Zr₄InN₂ [Cmcm], Ga at the In position, 1 in 4 | r2SCAN+D3(BJ)-ATM (remark: doubtful: it includes the strain energy of another functional's geometry) | substitution energy: -0.87 eV
rock-salt HfC [Fm-3m], Pd substituting for Hf, 1 in 16 | PET-OMAD-S (machine-learned potential) | substitution energy: 5.25 eV
Sc₄CSn₂ [I4/mmm], Si at the C position, 1 in 5 | DFT-LDA (remark: doubtful: it includes the strain energy of another functional's geometry) | substitution energy: 2.49 eV
Pt₂PdZn₄ [I4/mmm], Cd at the Zn position, 1 in 16 | r2SCAN+SOC (remark: doubtful: it includes the strain energy of another functional's geometry) | substitution energy: 0.50 eV
TlSe-type In₀.₅Ga₀.₅Se [I4/mcm], Cd at the Ga position, 1 in 8 | r2SCAN+SOC (remark: doubtful: it includes the strain energy of another functional's geometry) | substitution energy: 0.80 eV
PtS [P4₂/m], Sn at the S position, 1 in 16 | r2SCAN meta-GGA | substitution energy: 2.28 eV
SrCa₂Cu₂ [P4/mbm], La at the Sr position, 1 in 6 | r2SCAN meta-GGA | substitution energy: -0.23 eV
Rb₂KNbO₄ [I4̄2m], Ba at the K position, 1 in 4 | DFT-LDA (remark: doubtful: it includes the strain energy of another functional's geometry) | substitution energy: -0.34 eV
Ba₂Au₄AgSi₃ [C222], Zn at the Si position (5-fold site), 1 in 9 | HSE06 hybrid DFT | substitution energy: -0.38 eV
D022 NbAl₃, Cd at the Al position (site 2 of 2), 1 in 27 | DFT (PBEsol) | substitution energy: 1.05 eV
ScFe2SnO6 [R3], In substituting for Sn, 1 in 4 | HSE06 hybrid DFT (remark: doubtful: it includes the strain energy of another functional's geometry) | substitution energy: -0.44 eV
1T-TaS2 [P-3m1], Ni substituting for Ta, 1 in 9 | rVV10 | substitution energy: 2.43 eV
AgCuSn [F4̄3m], In at the Ag position, 1 in 8 | r2SCAN meta-GGA | substitution energy: -0.47 eV
HfCu4Zn4 [I4/mmm], Li substituting for Zn, 1 in 12 | r2SCAN meta-GGA | substitution energy: -0.12 eV
Sc3ZnO [P63/m], C substituting for O, 1 in 6 | r2SCAN meta-GGA | substitution energy: 4.69 eV
Au₃NbTe₄ [P4̄3m], As at the Te position, 1 in 16 | HSE06 hybrid DFT (remark: doubtful: it includes the strain energy of another functional's geometry) | substitution energy: 1.02 eV